First-principles data

Within HSE06 ΔSCF on r²SCAN+rVV10 geometries, a surface Al atom (bonded to 6 O; 0.7 Å below the adsorbate-free surface's top heavy atom) beside reacted SiCl4 (split into Cl3Si (on Al and O) and Cl (on Al)) on bare α-Al2O3(0001) (coverage 0.73 per nm²) (remark: its lab check passed, but had no case like this; other products may be lower) is found to have an Al 2p3/2 chemical shift referenced to the substrate's own Al 2p3/2 line of 0.19 eV.
A surface Al atom (bonded to 6 Ru and 3 Al, and to O of the adsorbate; 0.1 Å above the adsorbate-free surface's top heavy atom) beside intact adsorbed COS on bare RuAl (110) substrate (adsorbed at a surface density of 1.00 × 10¹⁴ per cm²) was studied in RPBE ΔSCF on r²SCAN+rVV10 geometries (remark: its lab check passed, but had no case like this; at best metastable, as a reacted form is lower), where its Al 2p3/2 chemical shift referenced to the substrate's own Al 2p3/2 line equals 0.76 eV.
A surface Al atom (bonded to 3 N, and to Cl of the adsorbate; level with the adsorbate-free surface's top heavy atom; Al-N 1.84 to 1.92 Å, Al-adsorbate Cl 2.28 Å; one of 2 alike) beside intact adsorbed ZrCl4 on bare AlN (10-10) substrate (adsorbed at a surface density of 1.08 × 10¹⁴ per cm²) was studied in r²SCAN ΔSCF on r²SCAN+rVV10 geometries (remark: its lab check passed, but had no case like this), where its Al 2p3/2 chemical shift referenced to the substrate's own Al 2p3/2 line equals 1.25 eV, its initial-state contribution to the Al 2p3/2 core-level shift relative to the substrate peak equals 1.16 eV and its screening component of the substrate-referenced aluminum 2p3/2 binding-energy shift equals 0.09 eV.
A surface Al atom (bonded to 6 Ni and 4 Al, and to Cl of the adsorbate; 0.1 Å above the adsorbate-free surface's top heavy atom; one of 2 alike) beside reacted SiCl4 (split into Cl3Si (on Al and Ni) and Cl (on Al and Ni)) on bare NiAl (110) substrate (adsorbed at a surface density of 1.08 × 10¹⁴ per cm²) was studied in r²SCAN ΔSCF on r²SCAN+rVV10 geometries (remark: its lab check passed, but had no case like this; other products may be lower), where its Al 2p3/2 chemical shift referenced to the substrate's own Al 2p3/2 line equals 0.40 eV, its initial-state contribution to the Al 2p3/2 core-level shift relative to the substrate peak equals 0.60 eV and its screening component of the substrate-referenced aluminum 2p3/2 binding-energy shift equals -0.20 eV.